rev-vdW-DF2//r2SCAN+rVV10 gives the etch step *Ti + *OH + HCl(g) → *Ti-Cl + H2O(g) (HCl turning OH into H2O) on TiN(111), with a full layer of O in the places of the next N, and H on one O in three (cell area 0.93 nm²) (remark: not checked against measurements; a surface atom is also pulled from its site) a reaction energy from the separated reactants to the separated products of 2.08 eV and an energy of the adsorbed products relative to the separated reactants, before desorption of 1.25 eV.